Computed values

cubic HfCo3B [Pm-3m]; DFT (r2SCAN); near-Fermi-level density of states (DOS, window half-width ≈ 0.2 eV): 0.335 states/eV per atom
W2Mo [Cmmm]; DFT (PBEsol); near-Fermi-level density of states (DOS, window half-width ≈ 0.2 eV): 0.500 states/eV per atom
MnFeB2 [Amm2], +4.5% biaxial strain in the (001) plane; PBEsol+SOC; near-Fermi-level density of states (DOS, window half-width ≈ 0.2 eV): 0.626 states/eV per atom; largest single-site spin moment (m_max): 2.098 μB; magnitude of the largest atomic orbital magnetic moment: 0.034 μB
Ta3TiW4 [P4/mmm]; vdW-DF3-opt1; near-Fermi-level density of states (DOS, window half-width ≈ 0.2 eV): 0.946 states/eV per atom
orthorhombic PdTe2 [Pnnm], lattice fixed to that of NiTe2; optB88-vdW; near-Fermi-level density of states (DOS, window half-width ≈ 0.2 eV): 0.528 states/eV per atom
tetragonal CaCrMnP2 [I-4m2], ε_biax = -1.5% in the (100) plane; hybrid DFT (HSE06); near-Fermi-level density of states (DOS, window half-width ≈ 0.2 eV): 0.332 states/eV per atom; spin polarization near EF: 28.21 %; largest single-site spin moment (m_max): 3.812 μB; strain-induced change in total energy: 2.962 meV atom⁻¹; mean in-plane normal stress in the tension-positive convention: -1.692 GPa
Ti2NbMg [P4/mmm], on the lattice of Ti2NbIn; DFT (PBEsol); near-Fermi-level density of states (DOS, window half-width ≈ 0.2 eV): 1.232 states/eV per atom; Fermi-surface average of vF: 2.701 10⁵ m/s; free-carrier plasma energy averaged over all directions: 4.021 eV; ħω_p,ab: 4.102 eV; c-axis Drude plasma frequency: 3.854 eV; product of resistivity and electron mean free path, averaged over directions: 9.837 10⁻¹⁶ Ω m²
tetragonal YAu2Ga2 [I4/mmm]; MS-B86bl; near-Fermi-level density of states (DOS, window half-width ≈ 0.2 eV): 0.447 states/eV per atom
tetragonal SrCa2LaNi [P4/mmm], -2.25% biaxial strain parallel to (100), zero out-of-plane strain; DFT (r2SCAN); near-Fermi-level density of states (DOS, window half-width ≈ 0.2 eV): 0.716 states/eV per atom; strain-induced change in total energy: 8.726 meV atom⁻¹; mean in-plane normal stress in the tension-positive convention: -1.801 GPa
Ba2TiCuN [P4/mmm]; DFT (LDA); near-Fermi-level density of states (DOS, window half-width ≈ 0.2 eV): 0.916 states/eV per atom
tetragonal Sr2Rh2GeSi [P4mm]; revTPSS; near-Fermi-level density of states (DOS, window half-width ≈ 0.2 eV): 0.534 states/eV per atom
trigonal HfWSi2C4 [P3m1]; DFT (PBEsol); near-Fermi-level density of states (DOS, window half-width ≈ 0.2 eV): 0.325 states/eV per atom
tetragonal Cd4S3Se [I4/mmm], +2% strain applied along the [100] axis; DFT (PBEsol); near-Fermi-level density of states (DOS, window half-width ≈ 0.2 eV): 0.172 states/eV per atom; strain-induced change in total energy: 2.525 meV atom⁻¹; tension-positive uniaxial stress: 1.936 GPa
rhombohedral Y2Rh3Al [R-3m]; DFT (PBEsol); near-Fermi-level density of states (DOS, window half-width ≈ 0.2 eV): 0.454 states/eV per atom; Voigt–Reuss–Hill shear modulus: 52.73 GPa; Hill-averaged Young's modulus: 140.8 GPa; stiffness matrix element C11: 242.6 GPa; stiffness matrix element C12: 74.47 GPa; stiffness matrix element C13: 100.3 GPa
orthorhombic ZrTi3C4 [Pmmm]; HSEsol; near-Fermi-level density of states (DOS, window half-width ≈ 0.2 eV): 0.089 states/eV per atom
Ru2RhNiAl4 [Pmm2], -1% uniaxial strain along [100]; r²SCAN+SOC; near-Fermi-level density of states (DOS, window half-width ≈ 0.2 eV): 0.208 states/eV per atom; strain-induced change in total energy: 1.175 meV atom⁻¹; tension-positive uniaxial stress: -2.903 GPa
tetragonal CaAgAs [I4/mmm], lattice fixed to that of CaLiAs; DFT (PBEsol); near-Fermi-level density of states (DOS, window half-width ≈ 0.2 eV): 0.462 states/eV per atom
Zn2SeTe [R-3m]; DFT (r2SCAN); near-Fermi-level density of states (DOS, window half-width ≈ 0.2 eV): 0.267 states/eV per atom; Fermi-surface average of vF: 5.928 10⁵ m/s
BaAuIn [P-6m2], on the lattice of BaPdIn; DFT (r2SCAN); near-Fermi-level density of states (DOS, window half-width ≈ 0.2 eV): 0.660 states/eV per atom; Fermi-surface average of vF: 5.548 10⁵ m/s; free-carrier plasma energy averaged over all directions: 4.683 eV; ħω_p,ab: 4.854 eV; c-axis Drude plasma frequency: 4.319 eV; product of resistivity and electron mean free path, averaged over directions: 15.56 10⁻¹⁶ Ω m²
cubic CoSn2 [Fm-3m], ε_biax = +0.5% in the (001) plane; r²SCAN+rVV10+SOC; near-Fermi-level density of states (DOS, window half-width ≈ 0.2 eV): 0.543 states/eV per atom; Fermi-surface average of vF: 5.865 10⁵ m/s; strain-induced change in total energy: 0.570 meV atom⁻¹; mean in-plane normal stress in the tension-positive convention: 0.986 GPa
rhombohedral IrCu [R-3m]; BEEF-vdW; near-Fermi-level density of states (DOS, window half-width ≈ 0.2 eV): 1.258 states/eV per atom; Fermi-surface average of vF: 3.420 10⁵ m/s; free-carrier plasma energy averaged over all directions: 6.677 eV; ħω_p,ab: 7.382 eV; c-axis Drude plasma frequency: 4.975 eV; product of resistivity and electron mean free path, averaged over directions: 5.695 10⁻¹⁶ Ω m²
monoclinic MoAs2 [C2/m], at 10 gigapascals; DFT (r2SCAN); near-Fermi-level density of states (DOS, window half-width ≈ 0.2 eV): 0.280 states/eV per atom; Voigt–Reuss–Hill shear modulus: 111.7 GPa; Hill-averaged Young's modulus: 281.6 GPa; Hill-averaged Poisson ratio: 0.261; vL (polycrystal): 6.373 km s⁻¹; S-wave velocity of the polycrystalline material: 3.625 km s⁻¹
Mo, ε_biax = +1.6% in the (110) plane; TASK; near-Fermi-level density of states (DOS, window half-width ≈ 0.2 eV): 0.557 states/eV per atom; Fermi-surface average of vF: 8.554 10⁵ m/s
CuZn2Ga [Pmm2]; r²SCAN+SOC; near-Fermi-level density of states (DOS, window half-width ≈ 0.2 eV): 0.218 states/eV per atom; Fermi-surface average of vF: 10.21 10⁵ m/s